Simulation summary

transition-state theory on ωB97M-V//r2SCAN+rVV10 predicts that methoxo(methyl)bis(methylcyclopentadienyl)hafnium adsorbed on a full inhibitor layer of trimethoxy(propyl)silane (bound by Si(nPr)(OMe)3 + H* → SiC5H13O2* + CH4O; 2.8 per nm²), less one molecule per cell, on amorphous SiO2 film surface with an areal OH density of 4.1/nm² (1.45 nm² surface unit cell) (remark: not checked against measurements; one patch of a glass that a learned potential made; the slab has a lower form; with estimated vibrations) has an Arrhenius activation energy of molecular desorption at 250 °C of 0.91 eV, a decadic logarithm of the molecular desorption rate constant in s⁻¹ at 150 °C of 7.8, a decadic logarithm of the molecular desorption rate constant in s⁻¹ at 250 °C of 10.0 and a decadic logarithm of the molecular desorption rate constant in s⁻¹ at 350 °C of 11.4. transition-state theory on rev-vdW-DF2//r2SCAN+rVV10 predicts that bis(ethylbenzene)molybdenum adsorbed on amorphous Si3N4, surface groups: 4.3 NH2/nm² + 4.3 NH/nm² (1.16 nm² surface unit cell) (remark: not checked against measurements; a structure isn't fully relaxed; crowded by its periodic images; one patch of a glass that a learned potential made; the slab has a lower form) has an Arrhenius activation energy of molecular desorption at 250 °C of 0.78 eV, a decadic logarithm of the molecular desorption rate constant in s⁻¹ at 150 °C of 8.6, a decadic logarithm of the molecular desorption rate constant in s⁻¹ at 250 °C of 10.4, a decadic logarithm of the molecular desorption rate constant in s⁻¹ at 350 °C of 11.6 and a decadic logarithm of the molecular desorption rate constant in s⁻¹ at 450 °C of 12.4.